Calculated properties

| Formula | Space group | System | Method | Remark | Result |
|---|---|---|---|---|---|
| YP5 | P2_1/m, no. 11 | Hf-on-Y substitution, 1-in-6 replacement | WC | - | theoretical electronic gap between occupied and empty levels 0.000 eV |
| ordered CdSe0.2Te0.8 | I-4m2, no. 119 | Bi-on-Te substitution (site 2 of 2), 1-in-12 replacement | hybrid DFT (HSE06) | - | theoretical electronic gap between occupied and empty levels 0.000 eV |
| 1T-TiS2 | P-3m1, no. 164 | Se-on-S substitution, 1-in-18 replacement | DFT (r2SCAN) | - | theoretical electronic gap between occupied and empty levels 0.080 eV |
| Al4Ga4PAs7 | R3, no. 146 | neutral Ga monovacancy (site 1 of 2), 32 atoms per supercell | SG4 | - | theoretical electronic gap between occupied and empty levels 0.000 eV |
| Cd2Sr3P4 | C2/m, no. 12 | Ge-on-P substitution (8-fold site), 1-in-16 replacement | DFT (PBEsol) | - | theoretical electronic gap between occupied and empty levels 0.000 eV |
| Cd3Pb4SeTe6 | C2/m, no. 12 | Sn-on-Pb substitution (next to 2 Se and 4 Te), with 25% tin | DFT (LDA) | - | theoretical electronic gap between occupied and empty levels 0.000 eV |
| Cu2MgSiSe4 | Pmn2_1, no. 31 | Pb-on-Si substitution, 1-in-4 replacement | BEEF-vdW | - | theoretical electronic gap between occupied and empty levels 0.352 eV |
| BiCu2AgF8 | I422, no. 97 | Cr-on-Cu substitution, 1-in-4 replacement | HISS | - | theoretical electronic gap between occupied and empty levels 3.112 eV; total magnetic moment per cell 7 Bohr magnetons; highest spin moment of any atom 3.286 Bohr magnetons |
| Bi6Sb6O6AsS11 | Cmm2, no. 35 | - | rVV10 | - | theoretical electronic gap between occupied and empty levels 0.000 eV |
| Ti2HfSiO8 | Cmm2, no. 35 | Bi-on-Ti substitution (site 2 of 2), 1-in-4 replacement | DFT (PBEsol) | - | theoretical electronic gap between occupied and empty levels 0.000 eV |
| Mg2TeO5 | C2/c, no. 15 | neutral Te monovacancy, 48 atoms per supercell | TM | - | theoretical electronic gap between occupied and empty levels 0.640 eV |
| stannite SnHgCu2Te4 | - | Mn-on-Hg substitution, 1-in-4 replacement | B3PW91 | doubtful | theoretical electronic gap between occupied and empty levels 0.186 eV |
| Al2Ga2AsSb3 | Cm, no. 8 | neutral Ga self-interstitial, 48 atoms per supercell | optPBE-vdW | - | theoretical electronic gap between occupied and empty levels 0.000 eV |
| ordered In0.25Ga0.75Te | P6_3mc, no. 186 | Zn-on-Ga substitution (site 1 of 3), 1-in-18 replacement | DFT (LDA) | - | theoretical electronic gap between occupied and empty levels 0.000 eV |
| wurtzite-stannite SnZnCu2S4 | - | Nb-on-Sn substitution, 1-in-4 replacement | PBE0 | - | theoretical electronic gap between occupied and empty levels 1.763 eV; total magnetic moment per cell 1 Bohr magnetons; highest spin moment of any atom 0.675 Bohr magnetons |
| K3AuSn4 | Pmmn | neutral Sn vacancy (site 2 of 2), 32-atom cell | DFT (PBEsol) | doubtful: the moment doesn't fit the electron count, so bands are partly filled on this k-mesh | theoretical electronic gap between occupied and empty levels 0.000 eV |
| BiNa2Cs | Pmmn, no. 59 | Ge-on-Bi substitution, with 25% germanium | hybrid DFT (HSE06) | - | theoretical electronic gap between occupied and empty levels 0.000 eV |
| SiO2 | C2, no. 5 | vanadium-on-Si substitution (site 4 of 4), with 12.5% vanadium | DSH | - | theoretical electronic gap between occupied and empty levels 8.609 eV; total magnetic moment per cell 1 Bohr magnetons; highest spin moment of any atom 0.830 Bohr magnetons |
| Al2Ta3C | P4_132, no. 213 | Si-on-C substitution, 1-in-4 replacement | DFT (LDA) | - | theoretical electronic gap between occupied and empty levels 0.000 eV |
| MnMg2O3 | C2/m, no. 12 | Li-on-Mg substitution, 1-in-8 replacement | r²SCANh | - | theoretical electronic gap between occupied and empty levels 1.467 eV; total magnetic moment per cell 1 Bohr magnetons; highest spin moment of any atom 4.362 Bohr magnetons |
| WMoS2Se2 | P-6m2 | V substituting for W (next to 6 S), 1 in 6 | PBE0 | - | theoretical electronic gap between occupied and empty levels 0.000 eV |
| Zn4CsP3 | P4/mmm, no. 123 | Sr-on-Cs substitution, 1-in-4 replacement | DFT (PBEsol) | - | theoretical electronic gap between occupied and empty levels 0.000 eV |
| RuSbP | Pmn2_1, no. 31 | neutral Sb monovacancy, 24 atoms per supercell | r²SCAN+rVV10 | - | theoretical electronic gap between occupied and empty levels 0.000 eV |
| AlIn3P2Sb2 | Amm2, no. 38 | neutral P-on-Sb antisite defect (next to 2 Al and 2 In), 32 atoms per supercell | rev-vdW-DF2 | - | theoretical electronic gap between occupied and empty levels 0.040 eV |